1. ordered Ta$_{0.5}$Nb$_{0.5}$MoP$_2$ in Amm2, orthorhombic: r2SCAN meta-GGA bulk resistivity at room temperature 20 micro-ohm cm
2. Ge$_3$SiTiV in C2, monoclinic: DFT (PBEsol) bulk resistivity at room temperature 18 micro-ohm cm
3. CuPdZn$_4$ in C2/m, monoclinic: r2SCAN meta-GGA bulk resistivity at room temperature 7 micro-ohm cm
4. AgAuInMg in F$\bar{4}$3m, cubic, with the lattice vectors of MgIrAgIn: r2SCAN meta-GGA bulk resistivity at room temperature 5 micro-ohm cm
5. ordered Ba$_{0.5}$Sr$_{0.5}$Cu in P4/mmm, tetragonal: r2SCAN meta-GGA bulk resistivity at room temperature 38 micro-ohm cm
6. MoN$_3$NbZr in P$\bar{3}$m1, trigonal: r2SCAN meta-GGA bulk resistivity at room temperature 71 micro-ohm cm
7. Ga$_2$InSb$_2$ in P$\bar{3}$m1, trigonal: r2SCAN meta-GGA bulk resistivity at room temperature 36 micro-ohm cm
8. BaCuRh$_2$ in R$\bar{3}$m, rhombohedral: r2SCAN meta-GGA bulk resistivity at room temperature 58 micro-ohm cm
9. L21 CuRh$_2$Sn: r2SCAN meta-GGA bulk resistivity at room temperature 5 micro-ohm cm
10. AlAsN$_2$Zr$_4$ in P$\bar{6}$m2, hexagonal, with the lattice vectors of Ti$_4$AlAsN$_2$: r2SCAN meta-GGA bulk resistivity at room temperature 25 micro-ohm cm
11. YLaNi4Ga2 in P-6m2: r2SCAN meta-GGA bulk resistivity at room temperature 22 micro-ohm cm
12. C$_2$PTa$_4$Zn in P$\bar{6}$m2, hexagonal: r2SCAN meta-GGA bulk resistivity at room temperature 33 micro-ohm cm
13. CuLaNiSc in Amm2, orthorhombic: r2SCAN meta-GGA bulk resistivity at room temperature 54 micro-ohm cm
14. CuLaPtY in Amm2, orthorhombic, with the lattice vectors of LaYPtPd: r2SCAN meta-GGA bulk resistivity at room temperature 36 micro-ohm cm
15. Hf$_2$RhZr$_3$ in R$\bar{3}$m, rhombohedral, with the lattice vectors of Hf$_2$Ti$_3$Rh: DFT (PBEsol) bulk resistivity at room temperature 58 micro-ohm cm
16. InZr6Al in P4/mmm: DFT (PBEsol) bulk resistivity at room temperature 36 micro-ohm cm
17. MgSr2Al7 in P-4m2: DFT (PBEsol) bulk resistivity at room temperature 19 micro-ohm cm
18. Ge$_2$Si$_2$TaTi in C2/m, monoclinic: DFT (PBEsol) bulk resistivity at room temperature 18 micro-ohm cm
19. NbNiPt2 in Pmmn: DFT (PBEsol) bulk resistivity at room temperature 18 micro-ohm cm
20. SrMgZn2 in R-3m: r2SCAN meta-GGA bulk resistivity at room temperature 20 micro-ohm cm
21. AlC$_2$Ti$_5$ in P$\bar{6}$m2, hexagonal: DFT (PBEsol) bulk resistivity at room temperature 31 micro-ohm cm
22. CaCu$_2$ in Imma, orthorhombic: DFT (PBEsol) bulk resistivity at room temperature 8 micro-ohm cm
23. As$_2$NiTi$_6$ in P$\bar{6}$2m, hexagonal: DFT (PBEsol) bulk resistivity at room temperature 55 micro-ohm cm
24. MgZrAuAg in F-43m: DFT (PBEsol) bulk resistivity at room temperature 25 micro-ohm cm